Calculated properties

compound, symmetry, case, method, remark, result, expt.
delafossite AgInO₂, R-3m, -, mTASK, -, calculated largest eigenvalue gap in the neighborhood of the Fermi level 1.316 eV; calculated occupied-unoccupied gap 1.316 eV, band gap 2.0 eV
(100)-oriented W₂Al₅ surface, P4/mbm, thickness t = 13.7 Å, HISS, -, calculated band-gap energy 0.00 eV, -
BaLaAu4, -, "(11-20) film, about 7 Å thick (on the ordered crystal's own axes)", DFT-PBEsol, -, unit-cell parameter a 7.794 Å; lattice parameter b 8.244 Å; nearest-neighbor distance averaged over all atoms 2.930 Å; thickness between the outermost atoms 4.817 Å, -
Sc₄IrCoNi₂, R-3m, -, HISS, -, density of states within about 0.4 eV of the Fermi energy 0.454 states/eV per atom, -
Pd₆CuSn₂, P4₂/mnm, "nickel atom occupying a palladium lattice site (13-fold site), sublattice concentration 1/24", hybrid DFT (HSE06), -, density of states within about 0.4 eV of the Fermi energy 0.302 states/eV per atom, -
(110)-oriented Mg₃HfAu₄ surface, P4/mmm, thickness t = 9.1 Å, DFT-PBEsol, -, surface energy per unit area 1.16 J/m^2, -
Hf3ZrN, Pm-3m, -, HISS, -, density of states within about 0.4 eV of the Fermi energy 0.709 states/eV per atom; GH 84.74 GPa; polycrystalline Young's modulus (Hill) 214.3 GPa; elastic stiffness constant C11 233.3 GPa; elastic stiffness constant C12 110.6 GPa; elastic stiffness constant C44 105.2 GPa, -
Rb3O4F, I4/mmm, "(100) surface, 6.1 Å film", DFT (LDA), -, density of states within about 0.2 eV of the Fermi energy 1.679 states/eV per atom, -
(100)-oriented PbO₂ surface, C2/m, thickness t = 7.8 Å, DFT-PBEsol, -, surface energy per unit area 0.68 J/m^2, -
NaRhF6, Fm-3m, "(001) surface, 4.2 Å film", DFT (LDA), -, net magnetic moment μ 0.25 μ_B/atom, -
Bi2Sb2Se3Te3, -, "neutral Sb-on-Te antisite (6-fold site) in a sheet, 20-atom cell, from the pure elements", DFT (r2SCAN), -, energy of formation 1.25 eV, -
(010)-oriented Lu₂Si₂O₇ surface, P2₁/c, thickness t = 5.3 Å, DFT (r2SCAN), -, ionisation energy 6.68 eV, -
(11-20)-oriented Ru₂Ir₂CuAl₃ surface, R-3m, thickness t = 8.4 Å, DFT (r2SCAN), -, surface energy per unit area 2.41 J/m^2, -
Nb₃Ir, Pm-3n, "silver atom occupying an iridium lattice site, sublattice concentration 1/8", mBEEF, -, density of states within about 0.4 eV of the Fermi energy 0.782 states/eV per atom, -
(010)-oriented Cr₂O₃ surface, Immm, thickness t = 5.8 Å, DFT (r2SCAN), not the ground state, ionisation energy 4.42 eV, -
SnGe₃Si, R3m, "gallium atom occupying a tin lattice site (site 1 of 2), sublattice concentration 1/6", HSEsol, -, density of states within about 0.4 eV of the Fermi energy 0.078 states/eV per atom, -
hexagonal Ti₃Sn, -, -, DFT (r2SCAN), -, density of states within about 0.4 eV of the Fermi energy 1.116 states/eV per atom, -
CaAsSe3, P1, -, DFT-PBEsol, doubtful, static dielectric constant κ 23.9, -
(100)-oriented CrAs₂ surface, C2/m, thickness t = 15.3 Å, DFT (LDA), -, density of states within about 0.2 eV of the Fermi energy 0.591 states/eV per atom; spin polarisation in the vicinity of the Fermi level -4.95 %; maximum spin magnetic moment on a single atom 1.496 μB, -
(10-10)-oriented BaSr₂Au₆ surface, P6/mmm, thickness t = 14.2 Å, N12, doubtful: it includes the strain energy of another functional's geometry, surface energy per unit area 0.65 J/m^2, -
(010)-oriented Cu₂HgGeS₃Te surface, Cm, thickness t = 7.9 Å, hybrid DFT (HSE06), -, calculated band-gap energy 2.12 eV, -
CaAgAl6, P4/mmm, "neutral Al vacancy (4-fold site), 32-atom cell, from the pure elements", r²SCAN-L, doubtful: it includes the strain energy of another functional's geometry, energy of formation 0.96 eV, -
(001)-oriented MgZrRh surface, Pnma, thickness t = 12.2 Å, r²SCAN+SOC, -, work function 3.45 eV, -
(10-11)-oriented Li₂TeF₆ surface, P-31m, thickness t = 9.6 Å, HSEsol, -, ionisation energy 8.10 eV, -
HgZn2O3, Fdd2, "(010) surface, 15.3 Å film", optB88-vdW, doubtful: it includes the strain energy of another functional's geometry, surface energy per unit area 1.19 J/m^2, -
CuSe₂Cl, P2₁/c, -, HISS+SOC, -, calculated smallest valence-to-conduction band gap at the same k-point 2.014 eV, "optical gap 1.6 eV (single crystal, 298 K, spectral reflectance)"
Nb₄GeSe₈, P-1, "neutral selenium vacancy defect (site 1 of 4), 26-site supercell", r²SCAN+rVV10, -, mean outward relaxation of the nearest neighbours around the defect 0.237 Å; largest displacement magnitude among host-lattice atoms 0.389 Å, -
V₇Ir, I4/mmm, "manganese atom occupying a vanadium lattice site (site 2 of 3), sublattice concentration 1/28", MACE-MPA-0 (machine-learned potential), -, substitution energy -0.38 eV, -
Nb3Mo3PtAl, R3, "neutral Mo-on-Nb antisite, 32-atom cell, from the pure elements", DFT (r2SCAN), -, energy of formation 0.26 eV, -
(10-11)-oriented Au₇Ag₆ surface, R-3m, thickness t = 4.6 Å, DFT (r2SCAN), doubtful, work function 4.86 eV, -
(110)-oriented Ir₂Co₃ surface, I4/mmm, thickness t = 7.5 Å, DFT (LDA), -, calculated band-gap energy 0.00 eV, -
Rb₃LaCl₆, R-3, "barium atom occupying a lanthanum lattice site, sublattice concentration 1/4", DFT-PBEsol, -, substitution energy 3.62 eV, -